DFT results

* heavily Te-doped GaN (P6₃mc) at a doping level of 9.2×10²⁰ cm⁻³ (2.08% of N replaced), periodically repeated neutral dopants, lattice constants fixed at the undoped r2SCAN values, no SOC: HSE06 on r2SCAN geometries (remark: not checked against measurements) E$_F$ − E$_C$ 1.141 eV
* nickel silicide NiSi$_2$ [Fm-3m, No. 225], antisite mixing between the sublattices, LRO parameter 0.89, ordered = 1, random = 0: r2SCAN on PBEsol geometries approx. Ni share of PDOS(E$_F$) 65 %, approx. Si share of PDOS(E$_F$) 35 %